At the r2SCAN level, Zn₃Al₅Re₄O₁₁N₅ in R3m, #160 shows a crystallographic density Dx of 7.72 g/cm^3, an energy above the convex hull of competing phases of 64 meV/atom and a cohesive energy (E_coh) of 5.72 eV per atom.
According to r2SCAN, Ca₄AlSi₃ in Imm2, #44 has a crystallographic density Dx of 2.27 g/cm^3, an energy above the convex hull of competing phases of 10 meV/atom, a cohesive energy (E_coh) of 3.78 eV per atom and a Fermi-level density of states of 0.25 per eV per atom.
At the r2SCAN level, MnCu3As2 in P4/nmm shows a crystallographic density Dx of 7.55 g/cm^3, a cohesive energy (E_coh) of 3.56 eV per atom and a Fermi-level density of states of 0.235 per eV per atom.
According to r2SCAN+rVV10, a PtGe₂Si₃As₂(110) slab in P-1, #2 has a γ_surf of 1.26 J/m2.
According to HSE06, Ag₄Sn₇Se₁₆ in R-3m, #166 has a calculated bandgap energy of 0.41 eV.
According to RPBE, the (111) surface of ThRu2Ga2 in Fddd (slab: large) has an energy of hydrogen adsorption with the revised Perdew–Burke–Ernzerhof (RPBE) functional of -0.34 eV, an energy of nitrogen adsorption with the revised Perdew–Burke–Ernzerhof (RPBE) functional of -0.02 eV and a hydrogen adsorption energy minus nitrogen adsorption energy calculated with the RPBE functional of -0.32 eV.
At the r2SCAN+U level, rutile (TiO₂) shows an enthalpy of formation of -3.29 eV per atom. Experiment gives TiO2 (P42/mnm) a formation enthalpy of -945 kJ/mol (rutile, 298 K).
At the HSE06 level, RbAuTiO3 in Imma shows a magnetic moment of 0.00 μB/atom.
At the r2SCAN level, neutral v_N in Na₃Mo₈N₁₂ in C2/m, #12 shows a ΔM_tot per vacancy of 0.00 Bohr magnetons.
According to r2SCAN+rVV10, Na2Sr3NdCuZn4Si5 in P63mc has a shear modulus μ of 41 GPa and a Young's modulus (Y) of 97 GPa.
At the r2SCAN level, CsNa₂Ba₂H₅I₂ in I4/mmm, #139 shows an enthalpy of formation of -0.87 eV per atom.
According to r2SCAN, La₂Si in Pnma, #62 has a volume of 30.3 Å^3/atom.
According to r2SCAN, Ti₅Re₂₁Si₃ in R3m, #160 has a crystallographic density Dx of 16.35 g/cm^3, an energy above the convex hull of competing phases of 31 meV/atom, a cohesive energy (E_coh) of 7.07 eV per atom and a Fermi-level density of states of 0.50 per eV per atom.
According to rev-vdW-DF2, NdYC in R-3m, #166 has a crystallographic density Dx of 5.71 g/cm^3.
According to r2SCAN, NaCu₃Ge₄O₁₂ in Im-3, #204 has a crystallographic density Dx of 6.26 g/cm^3, an energy above the convex hull of competing phases of 60 meV/atom, a cohesive energy (E_coh) of 4.55 eV per atom and a Fermi-level density of states of 0.70 per eV per atom.
According to HSE06, Ba2MgTeO6 in P-3m1 has a calculated minimum direct band gap of 4.54 eV.
According to r2SCAN, the (110) surface of V3WRe5Al in P4mm has a γ_surf of 3.24 J/m2.
According to HSE06, Lu₂SeS₂ in Fddd, #70 has a calculated minimum direct band gap of 2.15 eV and a calculated energy gap including spin-orbit interaction of 2.09 eV.
According to r2SCAN, Mn₂Si in I4/mmm, #139 has a magnetic moment of 0.00 μB/atom.
At the G₀W₀@r2SCAN, with spin-orbit coupling where it matters, averaged at 300 K, over all directions level, 3C-SiC in F-43m, #216 (start: r²SCAN, carriers: holes) shows an average effective mass of holes in one-shot GW of 0.67 mₑ. Experimentally, it has a hole mass of 0.45 m_e (3C).
According to r2SCAN, FeAlB in Cmcm, #63 has an enthalpy of formation of -0.18 eV per atom.
At the r2SCAN level, the (010) surface of La2Lu3YMoSb2 in Amm2 shows a γ_surf of 0.86 J/m2.
At the r2SCAN level, an Y₂Ir₃Al₉(100) slab in Cmcm, #63 shows a γ_surf of 1.85 J/m2.
According to r2SCAN, Ta₂Re₃Si in P6₃/mmc, #194 has an enthalpy of formation of -0.27 eV per atom.